When a 2D sheet of Hf2TaSe3Te3 (space group Cm) (1 monolayer) is calculated with DFT-LDA, the electron work function is 4.95 eV.
When a neutral H interstitial defect in Al2AsSb (space group Pmm2) (48-atom simulation cell) is calculated with r²SCAN, the maximum host-atom displacement is 0.596 Å.
We ran optB88-vdW on Y2CuGa (space group Fm-3m) (remark: doubtful: it includes the strain energy of another functional's geometry) and found that its formation energy per atom is -0.50 eV per atom.
We ran r2SCAN+SOC on the (010) face of Ti2HfMoC4 (space group C2/m) (d_slab = 7.7 Å) and found that its N(E) within ~0.2 eV of E_F is 0.364 states/eV per atom.
We ran r²SCAN on the (110) face of BaSr3Zn2 (space group C2/m) (d_slab = 4.3 Å) and found that its surface energy γ is 0.47 J/m2.
When a neutral As monovacancy (site 3 of 7) in InAl7As7Sb (space group Cm) (pure-element reservoirs, 48-atom supercell) is calculated with GGA-PBEsol (remark: doubtful), the E_form is 3.88 eV.
We ran MACE-MPA-0 (machine-learned potential) on Ru2Cu3Al5 (space group C2/m) and found that its atomic volume is 14.4 Å³ per atom.
We ran HSE on the (11-20) surface of In2Ga2AsSb3 (space group P3m1) (11.0 Å film) (remark: doubtful: it includes the strain energy of another functional's geometry) and found that its surface energy γ is 0.30 J/m2.
When a substitutional Sb impurity at the Mg site in MgLa2GeO6 (space group R-3) (substitution level 1/7) is calculated with HSE, the calculated max. energy gap near E_F is 1.606 eV, the calculated energy separation between the highest filled and lowest empty states is 1.409 eV, the total spin moment per cell is 1 μ_B and the highest spin moment of any atom is 0.160 μ_B.
We ran r²SCAN on the (110) face of GaAl4N5 (space group I4/m) (d_slab = 18.3 Å) and found that its surface energy γ is 2.32 J/m2.
We ran HSE on a neutral Al monovacancy (6-fold site) in Mg2InAl3O8 (space group C2/m) (pure-element reservoirs, 28-atom supercell) (remark: doubtful: it includes the strain energy of another functional's geometry) and found that its E_form is 12.95 eV.
When the (110) surface of RuOsTe4 (space group P2/m) (9.6 Å film) is calculated with PET-OMAD-S (machine-learned potential), the surface energy γ is 0.90 J/m2.
We ran HSE on a substitutional S impurity at the O site in LaYO3 (space group P6/mmm) (substitution level 1/18) and found that its calculated max. energy gap near E_F is 3.015 eV and its calculated energy separation between the highest filled and lowest empty states is 3.015 eV.
When neutral Nb on the Al site in Nb4Mn5Al (space group P4/mmm) (40-atom simulation cell) is calculated with r²SCAN, the N(E) within ~0.4 eV of E_F is 0.522 states/eV per atom.
When Ag2GeSiS4 (space group Pmn21) is calculated with LAK, the calculated direct gap E_g,dir is 2.392 eV.
When Co6Ga2Al4ZnIn (space group C2/m) is calculated with r²SCAN, the D_calc is 6.976 g/cm^3, the mean nearest-neighbor separation is 2.437 Å, the cell length a is 8.004 Å, the b-axis length is 8.093 Å, the cell length c is 5.742 Å and the lattice angle β of the conventional cell is 91.29 degrees.
When a neutral Zn vacancy in HfZrZn4 (space group F-43m) (24-atom cell, from the pure elements) is calculated with mBEEF (remark: doubtful: it includes the strain energy of another functional's geometry), the E_form is 1.81 eV.
When Sc6Zn2CS (space group C2/m) is calculated with GGA-PBEsol, the polycrystalline longitudinal sound velocity is 5.950 km s⁻¹, the speed of sound (shear waves, polycrystal) is 3.317 km s⁻¹ and the θ_D from the mean sound velocity is 416.3 K.
When Be7FeCu8 (space group Cmmm) (middle impurity pair) is calculated with HISS (remark: doubtful: it includes the strain energy of another functional's geometry), the energy of the pair relative to the two isolated defects is -0.814 eV.
When Ti substituting for Ta in TaIr5Al4 (space group P4/mmm) (1 in 4) is calculated with HSE (remark: doubtful), the N(E) within ~0.4 eV of E_F is 0.165 states/eV per atom.
When W4AlIn3O16 (space group P-1) is calculated with GGA-PBEsol, the N(E) within ~0.4 eV of E_F is 0.413 states/eV per atom and the ΔH_mix relative to WAlO4 (I41/a) and WInO4 (I41/a) is 27.71 meV atom⁻¹.
We ran r²SCAN on the (010) face of Fe11Si (space group Cmmm) (d_slab = 5.9 Å) and found that its N(E) within ~0.2 eV of E_F is 0.783 states/eV per atom, its spin polarisation in the vicinity of the Fermi level is -60.03 % and its highest spin moment of any atom is 3.012 μ_B.
When the (11-20) face of CaNbO3 (space group R3c) (d_slab = 5.6 Å) is calculated with GGA-PBEsol, the surface energy γ is 1.26 J/m2.
When Hf2TaNi (space group P4/mmm) is calculated with PET-OMat-S (machine-learned potential), the lowest optical-branch frequency at the BZ center (negative for an imaginary mode) is 88.40 1/cm.